HSE06 run on YZrFeGe2 [C2/m] finished: calculated band-gap energy = 0.00 eV
HSE06 run on orthorhombic intermetallic NbPd6Cu [Amm2], (010) plane strained biaxially by +2% finished: V/N = 15.2 Å^3/atom
PET-MAD-S 1.6 (machine-learned potential) run on monoclinic RbTaP2O8 [C2/m], +1% axial strain in the [001] direction finished: strain energy = 0.148 meV atom⁻¹, uniaxial stress (+ tensile, − compressive) = 0.297 GPa
r²SCAN run on orthorhombic nickel gallium selenide NiGaSe2 [Pmm2] finished: V/N = 20.8 Å^3/atom
r²SCAN run on monoclinic scandium zirconium sulfide Sc4ZrS [C2/c] finished: density of electronic states g(E) within roughly 0.4 eV on either side of the Fermi level = 0.959 states/eV per atom
PET-OMat-S (machine-learned potential) run on orthorhombic cesium copper hafnium selenide Cs2Cu2HfSe4 [C222] finished: bulk modulus K = 27 GPa
DD-PBE0 run on tetragonal Mg2SnSiN4 [I-4] finished: calculated band-gap energy = 3.73 eV
PET-OMat-S (machine-learned potential) run on cubic intermetallic MgCuNiIn [F-43m] finished: bulk modulus K = 96 GPa
r²SCAN run on hexagonal scandium titanium boride ScTi2B6 [P6/mmm] finished: density of electronic states g(E) within roughly 0.4 eV on either side of the Fermi level = 0.190 states/eV per atom, Hill shear modulus = 251.3 GPa, Young's modulus (Voigt–Reuss–Hill average) = 556.6 GPa, C11 = 632.8 GPa, C12 = 49.26 GPa, C13 = 85.86 GPa
MACE-MPA-0 (machine-learned potential) run on orthorhombic intermetallic TaNiGa [Cmcm] finished: V/N = 14.5 Å^3/atom
OFR2 run on cubic Zr4Rh4SbAs3 [P-43m], -1.5% axial strain in the [001] direction finished: harmonic mean of the directional hole effective masses = 0.372 m0
LDA run on monoclinic AsFBr2 [Cm], fixed AsFCl2 cell (remark: doubtful) finished: electron effective mass m* = 0.73 m0
HSE06 run on rhombohedral H4SnNBr3 [R3] finished: electron effective mass m* = 0.60 m0
vdW-DF-C09 run on tetragonal lanthanum nickel nitride La3NiN3 [P4/mmm] finished: density of electronic states g(E) within roughly 0.2 eV on either side of the Fermi level = 0.374 states/eV per atom
vdW-DF-C09 run on monoclinic cobalt chromium selenide CoCr2Se4 [C2/m], (001) plane strained biaxially by -1.5% finished: density of electronic states g(E) within roughly 0.2 eV on either side of the Fermi level = 0.665 states/eV per atom, spin polarization around the Fermi energy = 0.56 %, largest single-site spin moment (m_max) = 2.942 μ_B
r2SCAN+rVV10 run on tetragonal zinc chromium sulfide Zn2CrS4 [I-42m] finished: harmonic mean of the directional hole effective masses = 1.348 m0, largest single-site spin moment (m_max) = 2.103 μ_B